First-principles data

Task: estimate the r2SCAN result for an H atom (of a hydroxyl; nearest O at 0.976 and 2.13 Å; its O has Ga at 1.95 Å (which has 4 O), Ga at 2.17 Å (5 O), Zn at 2.20 Å (5 O)) at interstitial H (charge +1; as a hydroxyl; nearest metals Ga at 2.4 Å, Ga at 2.6 Å, Zn at 2.6 Å, Zn at 2.9 Å and Ga at 3.0 Å) in a-InGaZnO₄ (low density, 5.53 g/cc) (remark: such values missed their lab check, which had only other elements; a learned potential made the glass).
Answer: quadrupolar coupling C_Q(²H) 0.268 MHz and asymmetry parameter η of the electric field gradient tensor 0.04